With DFT-r2SCAN, we obtain for B on Si's site next to interstitial F in diamond cubic Si [Fd-3m] (charge 0, C1 but nearly Cs symmetry, atom: the defect's F, with 2 Si as neighbours) a highest local vibrational mode (LVM) frequency with only this atom allowed to move of 546 cm^-1, a second-highest vibrational wavenumber from the single-atom partial Hessian (all other atoms frozen) of 117 cm^-1 and a lowest principal Einstein frequency of the atom with the rest of the lattice held fixed of 114 cm^-1. With DFT-r2SCAN, we obtain for C on O's site next to Mg on Hf's site in monoclinic HfO2 [P21/c] (charge 0, at a 3-fold site of O, C1 symmetry, atom: the defect's C, with 1 O, 3 Hf and 1 Mg as neighbours) a highest local vibrational mode (LVM) frequency with only this atom allowed to move of 974 cm^-1, a second-highest vibrational wavenumber from the single-atom partial Hessian (all other atoms frozen) of 450 cm^-1 and a lowest principal Einstein frequency of the atom with the rest of the lattice held fixed of 345 cm^-1. With DFT-r2SCAN, we obtain for the C-C pair (CSi–CSi) in 4H-silicon carbide (4H polytype, charge +2, C1 symmetry, atom: the defect's C with the shorter distance to its nearest C, with 4 C as neighbours) (remark: the structure may be metastable in r2SCAN; the structure changed as it relaxed; further local modes may be missing) a highest local vibrational mode (LVM) frequency with only this atom allowed to move of 869 cm^-1, a second-highest vibrational wavenumber from the single-atom partial Hessian (all other atoms frozen) of 728 cm^-1 and a lowest principal Einstein frequency of the atom with the rest of the lattice held fixed of 473 cm^-1.